Formula	Symmetry	Case	Method	Mean linear thermal expansion from 300 K to 800 K in dynamics under a potential corrected by DFT [10⁻⁶/K]
TlCu₅Se₃	P4/mmm	temperature: 800	PET-MAD corrected by r2SCAN, by classical dynamics	30.3
Na₂DyCl₅	P2₁/c	temperature: 800	PET-OMat corrected by r2SCAN+rVV10, by classical dynamics	55.9